Computed values

tetragonal Br1 Cl2 Cr1 Tl1 in P4/mmm by r2SCAN+U+rVV10 → principal EFG component V_zz at the Cl site 12.5 ×10²¹ V/m², Cl quadrupolar asymmetry parameter η_Q 0.08, magnitude of C_Q(Cl) 24.7 MHz, highest nuclear quadrupole resonance frequency of chlorine 12.4 MHz
ErTiSi in P4/nmm by DFT-r2SCAN → principal EFG component V_zz at the Ti site -0.86 ×10²¹ V/m², Ti quadrupolar asymmetry parameter η_Q 0.00, magnitude of C_Q(Ti) 5.15 MHz, highest nuclear quadrupole resonance frequency of titanium 1.10 MHz, principal EFG component V_zz at the Si site 0.35 ×10²¹ V/m², Si quadrupolar asymmetry parameter η_Q 0.00
tetragonal Co1 Mo1 Ru2 in P4/mmm by DFT-r2SCAN → principal EFG component V_zz at the Mo site -0.71 ×10²¹ V/m², Mo quadrupolar asymmetry parameter η_Q 0.31, magnitude of C_Q(Mo) 0.376 MHz, highest nuclear quadrupole resonance frequency of molybdenum 0.111 MHz, principal EFG component V_zz at the Co site 3.26 ×10²¹ V/m², Co quadrupolar asymmetry parameter η_Q 0.55
trigonal Ge2 O6 Pb1 in P-31m by DFT-r2SCAN → principal EFG component V_zz at the Pb site -5.64 ×10²¹ V/m², Pb quadrupolar asymmetry parameter η_Q 0.00, principal EFG component V_zz at the Ge site 1.87 ×10²¹ V/m², Ge quadrupolar asymmetry parameter η_Q 0.00, magnitude of C_Q(Ge) 8.88 MHz, highest nuclear quadrupole resonance frequency of germanium 1.48 MHz
CrFeCo2 in P4/mmm by DFT-r2SCAN → principal EFG component V_zz at the Cr site -0.47 ×10²¹ V/m², Cr quadrupolar asymmetry parameter η_Q 0.00, magnitude of C_Q(Cr) 1.69 MHz, highest nuclear quadrupole resonance frequency of chromium 0.847 MHz, principal EFG component V_zz at the Fe site -1.81 ×10²¹ V/m², Fe quadrupolar asymmetry parameter η_Q 0.00
rhombohedral Ca1 Cu1 Ni1 Si1 in R3m by DFT-r2SCAN → principal EFG component V_zz at the Si site 4.96 ×10²¹ V/m², Si quadrupolar asymmetry parameter η_Q 0.00
orthorhombic Ba1 Sn2 Zn1 in Cmcm by DFT-r2SCAN → principal EFG component V_zz at the Ba site -2.97 ×10²¹ V/m², Ba quadrupolar asymmetry parameter η_Q 0.56, magnitude of C_Q(Ba) 17.0 MHz, highest nuclear quadrupole resonance frequency of barium 8.91 MHz, principal EFG component V_zz at the Zn site 1.25 ×10²¹ V/m², Zn quadrupolar asymmetry parameter η_Q 0.08
tetragonal Hf3 O8 Si1 in I-42m by DFT-r2SCAN → principal EFG component V_zz at the Si site 2.14 ×10²¹ V/m², Si quadrupolar asymmetry parameter η_Q 0.00
orthorhombic Ca3 In3 Mg2 in Immm by DFT-r2SCAN → principal EFG component V_zz at the Mg site -0.27 ×10²¹ V/m², Mg quadrupolar asymmetry parameter η_Q 0.90, magnitude of C_Q(Mg) 1.29 MHz, highest nuclear quadrupole resonance frequency of magnesium 0.347 MHz
hexagonal Al3 Hf3 Ni1 Zn2 in P-62m by DFT-r2SCAN → principal EFG component V_zz at the Hf site -14.1 ×10²¹ V/m², Hf quadrupolar asymmetry parameter η_Q 0.03, magnitude of C_Q(Hf) 1151 MHz, highest nuclear quadrupole resonance frequency of hafnium 247 MHz, principal EFG component V_zz at the Ni site -1.85 ×10²¹ V/m², Ni quadrupolar asymmetry parameter η_Q 0.00
tetragonal Br4 Fr5 H1 in I4/mmm by r2SCAN+rVV10 → principal EFG component V_zz at the H site 0.03 ×10²¹ V/m², H quadrupolar asymmetry parameter η_Q 0.00, magnitude of C_Q(H) 0.0021 MHz, highest nuclear quadrupole resonance frequency of hydrogen 0.0016 MHz
tetragonal Co1 Mn1 Sb1 in P4/nmm by DFT-r2SCAN → principal EFG component V_zz at the Mn site 0.53 ×10²¹ V/m², Mn quadrupolar asymmetry parameter η_Q 0.00, magnitude of C_Q(Mn) 4.23 MHz, highest nuclear quadrupole resonance frequency of manganese 1.27 MHz, principal EFG component V_zz at the Co site -2.66 ×10²¹ V/m², Co quadrupolar asymmetry parameter η_Q 0.00
orthorhombic Cu1 Ir5 Ti6 in Cmmm by DFT-r2SCAN → principal EFG component V_zz at the Cu site 3.63 ×10²¹ V/m², Cu quadrupolar asymmetry parameter η_Q 0.10, magnitude of C_Q(Cu) 19.3 MHz, highest nuclear quadrupole resonance frequency of copper 9.66 MHz
orthorhombic Ge2 La7 Rh2 in Imm2 by DFT-r2SCAN → principal EFG component V_zz at the Ge site 4.35 ×10²¹ V/m², Ge quadrupolar asymmetry parameter η_Q 0.67, magnitude of C_Q(Ge) 20.6 MHz, highest nuclear quadrupole resonance frequency of germanium 3.30 MHz
orthorhombic Al1 Au5 Mg2 in Pbam by DFT-r2SCAN → principal EFG component V_zz at the Mg site 0.27 ×10²¹ V/m², Mg quadrupolar asymmetry parameter η_Q 0.30, magnitude of C_Q(Mg) 1.31 MHz, highest nuclear quadrupole resonance frequency of magnesium 0.387 MHz, principal EFG component V_zz at the Al site 1.07 ×10²¹ V/m², Al quadrupolar asymmetry parameter η_Q 0.66
EuAgP in P63/mmc by DFT-r2SCAN → principal EFG component V_zz at the Eu site -0.40 ×10²¹ V/m², Eu quadrupolar asymmetry parameter η_Q 0.00, magnitude of C_Q(Eu) 8.67 MHz, highest nuclear quadrupole resonance frequency of europium 2.60 MHz, principal EFG component V_zz at the Ag site 19.9 ×10²¹ V/m², Ag quadrupolar asymmetry parameter η_Q 0.00
C24H22Cl6N6O4Zn in C2 by r2SCAN+rVV10 → principal EFG component V_zz at the Zn site -3.26 ×10²¹ V/m², Zn quadrupolar asymmetry parameter η_Q 0.33, magnitude of C_Q(Zn) 9.62 MHz, highest nuclear quadrupole resonance frequency of zinc 2.83 MHz
hexagonal B1 Si3 V5 in P63/mcm by DFT-r2SCAN → principal EFG component V_zz at the Si site -3.56 ×10²¹ V/m², Si quadrupolar asymmetry parameter η_Q 0.85, principal EFG component V_zz at the B site 0.67 ×10²¹ V/m², B quadrupolar asymmetry parameter η_Q 0.00, magnitude of C_Q(B) 0.655 MHz, highest nuclear quadrupole resonance frequency of boron 0.328 MHz
tetragonal Cr1 Ru1 Zn1 in I4mm by DFT-r2SCAN → principal EFG component V_zz at the Cr site -0.80 ×10²¹ V/m², Cr quadrupolar asymmetry parameter η_Q 0.00, magnitude of C_Q(Cr) 2.92 MHz, highest nuclear quadrupole resonance frequency of chromium 1.46 MHz, principal EFG component V_zz at the Ru site -4.68 ×10²¹ V/m², Ru quadrupolar asymmetry parameter η_Q 0.00
triclinic C26H28CoN2O10 in P-1 by r2SCAN+rVV10 → principal EFG component V_zz at the N site -7.37 ×10²¹ V/m², N quadrupolar asymmetry parameter η_Q 0.19, magnitude of C_Q(N) 3.64 MHz, highest nuclear quadrupole resonance frequency of nitrogen 2.91 MHz, principal EFG component V_zz at the Co site -28.6 ×10²¹ V/m², Co quadrupolar asymmetry parameter η_Q 0.03
orthorhombic Br4 In1 Na1 in P212121 by r2SCAN+rVV10 → principal EFG component V_zz at the Na site -0.43 ×10²¹ V/m², Na quadrupolar asymmetry parameter η_Q 0.31, magnitude of C_Q(Na) 1.08 MHz, highest nuclear quadrupole resonance frequency of sodium 0.547 MHz, principal EFG component V_zz at the In site 2.70 ×10²¹ V/m², In quadrupolar asymmetry parameter η_Q 0.76
monoclinic Fe1 Mn1 Na1 S3 in P21/m by DFT-r2SCAN → principal EFG component V_zz at the Na site 0.78 ×10²¹ V/m², Na quadrupolar asymmetry parameter η_Q 0.71, magnitude of C_Q(Na) 1.97 MHz, highest nuclear quadrupole resonance frequency of sodium 1.06 MHz, principal EFG component V_zz at the Mn site 1.21 ×10²¹ V/m², Mn quadrupolar asymmetry parameter η_Q 0.55
rhombohedral S6 Sr3 U1 in R-3c by r2SCAN+rVV10 → principal EFG component V_zz at the S site 1.24 ×10²¹ V/m², S quadrupolar asymmetry parameter η_Q 0.36, magnitude of C_Q(S) 2.08 MHz, highest nuclear quadrupole resonance frequency of sulfur 1.06 MHz
trigonal Mo1 V1 W4 in P-3m1 by DFT-r2SCAN → principal EFG component V_zz at the V site 0.54 ×10²¹ V/m², V quadrupolar asymmetry parameter η_Q 0.00, magnitude of C_Q(V) 0.685 MHz, highest nuclear quadrupole resonance frequency of vanadium 0.147 MHz, principal EFG component V_zz at the Mo site 1.52 ×10²¹ V/m², Mo quadrupolar asymmetry parameter η_Q 0.00
monoclinic C3 Ga3 Mo4 Sc2 in C2/c by DFT-r2SCAN → principal EFG component V_zz at the Sc site -1.06 ×10²¹ V/m², Sc quadrupolar asymmetry parameter η_Q 0.83, magnitude of C_Q(Sc) 5.63 MHz, highest nuclear quadrupole resonance frequency of scandium 1.12 MHz
orthorhombic Mg5 Si3 Sr1 in Cmcm by DFT-r2SCAN → principal EFG component V_zz at the Sr site 4.27 ×10²¹ V/m², Sr quadrupolar asymmetry parameter η_Q 0.31, magnitude of C_Q(Sr) 31.5 MHz, highest nuclear quadrupole resonance frequency of strontium 5.21 MHz
hexagonal Cs1 O12 Te2 V3 in P63 by DFT-r2SCAN → principal EFG component V_zz at the Cs site -0.138 ×10²¹ V/m², Cs quadrupolar asymmetry parameter η_Q 0.00, magnitude of C_Q(Cs) 0.011 MHz, highest nuclear quadrupole resonance frequency of cesium 0.002 MHz, principal EFG component V_zz at the V site -5.53 ×10²¹ V/m², V quadrupolar asymmetry parameter η_Q 0.57
monoclinic Fe2 O7 Rb8 in P21/c by r2SCAN+U → principal EFG component V_zz at the Fe site 3.93 ×10²¹ V/m², Fe quadrupolar asymmetry parameter η_Q 0.29
orthorhombic C1 W2 in Pnnm by DFT-r2SCAN → principal EFG component V_zz at the W site -12.8 ×10²¹ V/m², W quadrupolar asymmetry parameter η_Q 0.16, principal EFG component V_zz at the C site -0.42 ×10²¹ V/m², C quadrupolar asymmetry parameter η_Q 0.93
trigonal Ag4 Ca3 La2 in P-3m1 by DFT-r2SCAN → principal EFG component V_zz at the La site 0.17 ×10²¹ V/m², La quadrupolar asymmetry parameter η_Q 0.00, magnitude of C_Q(La) 0.852 MHz, highest nuclear quadrupole resonance frequency of lanthanum 0.182 MHz
Ti4SnTe8 in F-43m by r2SCAN+rVV10 → principal EFG component V_zz at the Ti site 1.94 ×10²¹ V/m², Ti quadrupolar asymmetry parameter η_Q 0.84, magnitude of C_Q(Ti) 11.6 MHz, highest nuclear quadrupole resonance frequency of titanium 2.29 MHz, principal EFG component V_zz at the Sn site -0.67 ×10²¹ V/m², Sn quadrupolar asymmetry parameter η_Q 0.00
orthorhombic Ba1 F4 Ni1 in Cmc21 by r2SCAN+U → principal EFG component V_zz at the Ba site 13.2 ×10²¹ V/m², Ba quadrupolar asymmetry parameter η_Q 0.28, magnitude of C_Q(Ba) 75.5 MHz, highest nuclear quadrupole resonance frequency of barium 38.2 MHz, principal EFG component V_zz at the Ni site 4.09 ×10²¹ V/m², Ni quadrupolar asymmetry parameter η_Q 0.30